NiRhIrPt [P4mm, #99] was studied in r²SCAN, where its electric field gradient Vzz at Ir equals 2.93 ×10²¹ V/m², its ηQ(Ir) equals 0.00, its size of the Ir NMR quadrupolar coupling CQ equals 57.8 MHz, its highest nuclear quadrupole resonance frequency of iridium equals 28.9 MHz, its electric field gradient Vzz at Pt equals 5.26 ×10²¹ V/m² and its ηQ(Pt) equals 0.00.
Within r²SCAN, ZrTi2Ir2In3 [Amm2, #38] is found to have an electric field gradient Vzz at Ir of 15.9 ×10²¹ V/m², a ηQ(Ir) of 0.28, a size of the Ir NMR quadrupolar coupling CQ of 315 MHz and a highest nuclear quadrupole resonance frequency of iridium of 159 MHz.